Calculated properties

When hole transport in SrZnAs2O7 in P21/c is calculated with r2SCAN with spin–orbit coupling (remark: The holes are so heavy that they may hop rather than move in bands, which the calculation assumes), the Seebeck coefficient α for a doping density of 1e+18/cm³ at 900 K is 833 uV/K, the Seebeck coefficient α for a doping density of 1e+19/cm³ at 900 K is 635 uV/K, the Seebeck coefficient α for a doping density of 1e+20/cm³ at 900 K is 436 uV/K and the Seebeck coefficient α for a doping density of 1e+21/cm³ at 900 K is 237 uV/K. We ran r²SCAN on Si in P21/m and found that its vibrational frequency with the highest IR intensity is 307 cm-1, its intensity of the strongest IR band is 1.53 km/mol, its total intensity of the IR-active modes is 5.43 km/mol and its highest LO frequency of the IR-active modes is 514 cm-1. Experiment gives Si (Fd-3m) a zone-centre LO phonon of 520 cm⁻¹ (Raman scattering). When hole transport in BaCdS2 in Pnma is calculated with r2SCAN with spin–orbit coupling, the Seebeck coefficient α for a doping density of 1e+18/cm³ at 900 K is 727 uV/K, the Seebeck coefficient α for a doping density of 1e+19/cm³ at 900 K is 528 uV/K, the Seebeck coefficient α for a doping density of 1e+20/cm³ at 900 K is 330 uV/K and the Seebeck coefficient α for a doping density of 1e+21/cm³ at 900 K is 135 uV/K. We ran r2SCAN with spin–orbit coupling on electrons in the conduction band of Y4MgSe7 in Cm (remark: The undoped crystal's own electrons and holes change the coefficient by 10 μV/K or more up to 10¹⁸ per cm³ at 900 K, and the second set's often at heavier doping and lower temperature too. Those values hang on the gap, and on giving electrons and holes the same relaxation time. r2SCAN usually makes a gap too narrow. HSE06 gives these bands a gap of 1.31 eV) and found that its Seebeck coefficient α for a doping density of 1e+18/cm³ at 600 K is -543 uV/K, its Seebeck coefficient α for a doping density of 1e+19/cm³ at 600 K is -346 uV/K and its Seebeck coefficient α for a doping density of 1e+20/cm³ at 600 K is -157 uV/K. We ran r²SCAN on PtGeSe in Pca21 and found that its vibrational frequency with the highest IR intensity is 260 cm-1, its intensity of the strongest IR band is 160 km/mol, its total intensity of the IR-active modes is 690 km/mol and its highest LO frequency of the IR-active modes is 276 cm-1. We ran r2SCAN+rVV10 on Ag2SiSe3 in Cmc21 (remark: without LO-TO splitting) and found that its top zone-centre optical mode is 457 cm-1. We ran r²SCAN on Ca3RuO6 in P21/c and found that its one-dimensional rms displacement of Ca atoms at 298 K is 0.089 Å, its one-dimensional rms displacement of Ru atoms at 298 K is 0.061 Å and its one-dimensional rms displacement of O atoms at 298 K is 0.094 Å. When Zr 3d in ordered Hf0.5Zr0.5O2 in P-1 (reference: zirconium, in space group 194) is calculated with r²SCAN, the binding energy relative to the valence band maximum is 179.66 eV, the ΔBE is 0.86 eV, the initial-state term of the binding energy shift ΔEB is -1.27 eV and the final-state contribution to the CLS is 2.14 eV.